DFT results

compound  space group  functional  volume per atom [Å^3/atom]
tetragonal CuTaHf  P4/nmm  HSE12  17.5
WCo2  Immm  DFT-PBEsol  11.9